DFT results

4H-SiC (space group P63mc), Mg on Si's site next to Ti on Si's site, in its lowest form at each charge by DD-r²SCAN (remark: not checked against measurements) -> (−/2−) CTL above the VBM 1.30 eV, pressure derivative of the (-1/-2) level position above the valence-band maximum 2 meV/GPa, pressure coefficient of the (-1/-2) transition level relative to the conduction band, as depth below the CBM 1 meV/GPa
HfO2 (space group Pca21), C on O's site, on the O site with 4 Hf neighbours at a mean 2.18 Å, net spin 0 μB at charge +2 and 1 μB at charge +1, in a metastable form at charge +1 by r²SCAN (remark: it has rearranged away from the named sites; this method missed its lab check) -> (2+/+) CTL above the VBM 3.67 eV, (2+/+) CTL below the CBM 1.27 eV